Calculated properties

r²SCAN predicts that N2 Sc1 Y1 (I4_1/amd) has a volume of 13.1 Å³ per atom.
DD-RSH-CAM predicts that Mg1 S1 Se1 Zn1 (P6_3mc) has a calculated widest gap near the Fermi level of 3.728 eV and a calculated gap between filled and empty levels of 3.728 eV.
r²SCAN gives the (110) surface of CoPt4Zn (P4/mmm) (7.7 Å film) a work function of 5.19 eV.
HSE predicts that W incorporated on the Mo sublattice (W_Mo) in Mo2 Nb1 Ta1 (P4/mmm) (6.25% W-doped) has a density of states within about 0.4 eV of the Fermi level of 0.591 states/eV per atom.
PET-MAD-S 1.6 (machine-learned potential) predicts that Ir4 Mg1 Sc5 (P4/mmm) has a formation energy of -0.93 eV per atom.
BEEF-vdW gives N incorporated on the O sublattice (N_O) in Cu6 Lu1 O8 (I4/mmm) (site fraction 1/16) a density of states within about 0.4 eV of the Fermi level of 0.475 states/eV per atom.
PET-OMat-S (machine-learned potential) predicts that Co4 Cu1 Ni5 (Cm) has a formation energy of 0.03 eV per atom.
r²SCAN+D3(BJ) gives Al incorporated on the In sublattice (Al_In) (site 5 of 5) in Ga3 In5 Se7 Te1 (P3m1) (site fraction 1/15) a substitution energy of -0.40 eV.
LDA gives the Mg1 O3 Zn2(10-10) surface (P-3m1) (t_film = 7.8 Å) an ionization potential of 5.93 eV.
GGA-PBEsol gives Co5 Ru3 Si8 (R3) a density of states within about 0.4 eV of the Fermi level of 0.604 states/eV per atom, a spin polarisation near the Fermi level of -4.24 % and a largest spin moment on one atom of 0.214 μB.
MS-PBEl gives neutral antisite vanadium on the Hf sublattice (site 2 of 2) in C5 Hf4 V1 (R-3m) (30-atom supercell, elemental reference states) (remark: doubtful: it includes the strain energy of another functional's geometry) a formation energy of 1.71 eV.
r²SCAN gives a neutral Ga-site vacancy (V_Ga) (site 1 of 5) in As1 Ga5 In2 P6 (P1) (42 atoms/cell) a mean outward shift of the defect site's first shell of neighbours of -0.126 Å and a largest shift of a host atom of 0.183 Å.
AM05 gives the Ba1 Bi1 Cu1 Se3(010) surface (P2_1/m) (t_film = 6.2 Å) a calculated smallest direct gap of 0.999 eV.
HSE predicts that the Bi2 Hg1(10-10) surface (P-3m1) (t_film = 11.7 Å) has a density of states within about 0.2 eV of the Fermi level of 0.446 states/eV per atom.
GGA-PBEsol gives Cu incorporated on the Pd sublattice (Cu_Pd) in B1 Mg1 Pd1 Rh2 (P2/m) (site fraction 1/6) a density of states within about 0.4 eV of the Fermi level of 0.716 states/eV per atom.
HSE predicts that Ge1 Ni3 (I4/mmm) has a density of states within about 0.2 eV of the Fermi level of 0.352 states/eV per atom and a mean Fermi velocity of 6.750 10⁵ m/s.